zincblende ZnS, biaxially strained by +3% in the (001) plane, cell otherwise fixed by DFT (PBEsol) → mean distance to the closest neighbouring atom 2.366 angstrom, minimum first-shell coordination distance d_min of S 2.366 angstrom, longest S–X distance (X = first-shell neighbor) 2.366 angstrom
TaSe2, sheet by DFT (PBE) → mean distance to the closest neighbouring atom 2.611 angstrom, z_max − z_min of the atomic positions 3.305 angstrom, unit-cell edge length a 3.502 angstrom, average of the 6 shortest interatomic distances from the Ta site 2.611 angstrom
Tl2Al2SSe3 [P3m1], -2.4% uniaxial strain along [1-100], other dimensions held by PBE+D3(BJ) → mean distance to the closest neighbouring atom 2.537 angstrom, minimum first-shell coordination distance d_min of Al 2.452 angstrom, longest Al–X distance (X = first-shell neighbor) 2.634 angstrom
K2Si3C [R32], on the lattice of Ba2Si3C by DFT (PBE) → mean distance to the closest neighbouring atom 2.355 angstrom, mean first-shell distance ⟨R⟩ for the K site 3.704 angstrom
monoclinic In4N3F3 [C2], same cell size and shape as Sc4N3F3 by DFT (PBEsol) → mean distance to the closest neighbouring atom 2.084 angstrom, mean first-shell distance ⟨R⟩ for the In site 2.152 angstrom
orthorhombic Zn2Ba [Imma], biaxially strained by -3% in the (001) plane, cell otherwise fixed by DFT (PBE) → mean distance to the closest neighbouring atom 2.851 angstrom, minimum first-shell coordination distance d_min of Ba 3.497 angstrom, longest Ba–X distance (X = first-shell neighbor) 4.421 angstrom
ReSSe, 2D sheet by DFT (PBE) → mean distance to the closest neighbouring atom 2.442 angstrom
HfZrS4 [P2/m], +2.25% shear strain between [010] and [100] by PBE+D3(BJ) → mean distance to the closest neighbouring atom 2.538 angstrom, minimum first-shell coordination distance d_min of S 2.534 angstrom, longest S–X distance (X = first-shell neighbor) 2.557 angstrom
rhombohedral Co3IrSi4 [R3], +3% [0001]/[1-100] shear strain by r2SCAN meta-GGA → mean distance to the closest neighbouring atom 2.316 angstrom, minimum first-shell coordination distance d_min of Co 2.283 angstrom, longest Co–X distance (X = first-shell neighbor) 2.820 angstrom
orthorhombic NbTi2HfO8 [Cmmm], same cell size and shape as HfTi2VO8 by DFT (PBEsol) → mean distance to the closest neighbouring atom 1.954 angstrom, average of the 6 shortest interatomic distances from the Nb site 1.976 angstrom
trigonal Mo2SSeTe2 [P3m1], biaxially strained by +1.5% in the (0001) plane, cell otherwise fixed by PBE+D3(BJ) → mean distance to the closest neighbouring atom 2.593 angstrom, minimum first-shell coordination distance d_min of Se 2.563 angstrom, longest Se–X distance (X = first-shell neighbor) 2.563 angstrom
hexagonal GaAs [P6_3mc], same cell size and shape as InAs by DFT (PBE) → mean distance to the closest neighbouring atom 2.676 angstrom, average of the 4 shortest interatomic distances from the Ga site 2.680 angstrom
trigonal Mg3GeZn2O6 [P3m1], same cell size and shape as Mg3CdZn2O6 by DFT (PBEsol) → mean distance to the closest neighbouring atom 1.988 angstrom, average of the 4 shortest interatomic distances from the Ge site 2.203 angstrom
FeGeO3 [C2/c], +3% biaxial strain in the (001) plane, other dimensions held by DFT (PBE) → mean distance to the closest neighbouring atom 1.835 angstrom, minimum first-shell coordination distance d_min of Fe 1.969 angstrom, longest Fe–X distance (X = first-shell neighbor) 2.383 angstrom
rhombohedral GaSc4Y2N7 [R3m], same cell size and shape as Y2Sc4InN7 by DFT (PBE) → mean distance to the closest neighbouring atom 2.314 angstrom, average of the 6 shortest interatomic distances from the Ga site 2.259 angstrom
tetragonal AlBN2 [P-4m2], biaxially strained by +2% in the (110) plane, cell otherwise fixed by DFT (PBEsol) → mean distance to the closest neighbouring atom 1.715 angstrom, minimum first-shell coordination distance d_min of B 1.665 angstrom, longest B–X distance (X = first-shell neighbor) 1.665 angstrom
monoclinic SnGe3Si2N8 [Pm], +6.75% [001]/[010] shear strain by DFT (PBEsol) → mean distance to the closest neighbouring atom 1.801 angstrom, minimum first-shell coordination distance d_min of Sn 1.951 angstrom, longest Sn–X distance (X = first-shell neighbor) 2.038 angstrom
monoclinic NbTaO5 [Pm], uniaxial [001] strain of +1.5%, laterally clamped by DFT (PBE) → mean distance to the closest neighbouring atom 1.936 angstrom, minimum first-shell coordination distance d_min of Nb 1.882 angstrom, longest Nb–X distance (X = first-shell neighbor) 2.330 angstrom
trigonal PbGeCSi [P3m1], biaxially strained by -3.6% in the (0001) plane, cell otherwise fixed by DFT (PBEsol) → mean distance to the closest neighbouring atom 2.177 angstrom, minimum first-shell coordination distance d_min of C 1.861 angstrom, longest C–X distance (X = first-shell neighbor) 2.261 angstrom
trigonal Sn4S3Se5 [P3m1], same cell size and shape as Mo4S3Se5 by PBE+D3(BJ) → mean distance to the closest neighbouring atom 2.673 angstrom, average of the 6 shortest interatomic distances from the Sn site 2.745 angstrom
MnPtCo6 [P4/mmm], +3.38% shear strain between [001] and [100] by DFT (PBEsol) (remark: not the ground state) → mean distance to the closest neighbouring atom 2.452 angstrom, minimum first-shell coordination distance d_min of Mn 2.431 angstrom, longest Mn–X distance (X = first-shell neighbor) 2.514 angstrom
trigonal SnSi5C6 [P3m1], biaxially strained by -2.4% in the (0001) plane, cell otherwise fixed by DFT (PBE) → mean distance to the closest neighbouring atom 1.891 angstrom, minimum first-shell coordination distance d_min of Si 1.840 angstrom, longest Si–X distance (X = first-shell neighbor) 1.899 angstrom
Ag2LiScCl6 [Fm-3m], on the lattice of Na2LiScCl6 by r2SCAN meta-GGA → mean distance to the closest neighbouring atom 2.673 angstrom, average of the 12 shortest interatomic distances from the Ag site 3.493 angstrom
tetragonal NbRb3O8 [I-42m], biaxially strained by -1.5% in the (100) plane, cell otherwise fixed by r2SCAN meta-GGA → mean distance to the closest neighbouring atom 1.859 angstrom, minimum first-shell coordination distance d_min of O 1.495 angstrom, longest O–X distance (X = first-shell neighbor) 1.495 angstrom
trigonal ZrSn2S5Se [P3m1], same cell size and shape as Sn2PtS5Se by rev-vdW-DF2 → mean distance to the closest neighbouring atom 2.588 angstrom, average of the 6 shortest interatomic distances from the Zr site 2.565 angstrom
tetragonal NdSb [I4/mmm], +4.5% [100]/[001] shear strain by DFT (PBEsol) → mean distance to the closest neighbouring atom 3.153 angstrom, minimum first-shell coordination distance d_min of Sb 3.153 angstrom, longest Sb–X distance (X = first-shell neighbor) 3.159 angstrom
orthorhombic ZrHfH4 [Imma] by r2SCAN meta-GGA → mean distance to the closest neighbouring atom 2.045 angstrom
GaInTe2, 2D sheet by DFT (PBEsol) → mean distance to the closest neighbouring atom 2.678 angstrom, z_max − z_min of the atomic positions 5.290 angstrom, unit-cell edge length a 4.160 angstrom, average of the 3 shortest interatomic distances from the Te site 2.754 angstrom
Bi2Sb4Se6Te3, sheet, -2.4% biaxial strain in its plane by DFT (PBE) → mean distance to the closest neighbouring atom 2.873 angstrom, z_max − z_min of the atomic positions 7.454 angstrom, minimum first-shell coordination distance d_min of Te 3.164 angstrom, longest Te–X distance (X = first-shell neighbor) 3.230 angstrom
MgAl2O4 [Fd-3m], on the lattice of MgRh2O4 by DFT (PBEsol) → mean distance to the closest neighbouring atom 2.018 angstrom, average of the 6 shortest interatomic distances from the Al site 2.009 angstrom
orthorhombic GaAl3N2As2 [Fmm2], +1.5% [001]/[010] shear strain by DFT (PBE) → mean distance to the closest neighbouring atom 2.106 angstrom, minimum first-shell coordination distance d_min of Ga 2.162 angstrom, longest Ga–X distance (X = first-shell neighbor) 2.394 angstrom
monoclinic Zn2MgO3 [Cm], uniaxial [010] strain of +2%, laterally clamped by DFT (PBE) → mean distance to the closest neighbouring atom 2.008 angstrom, minimum first-shell coordination distance d_min of Zn 2.010 angstrom, longest Zn–X distance (X = first-shell neighbor) 2.034 angstrom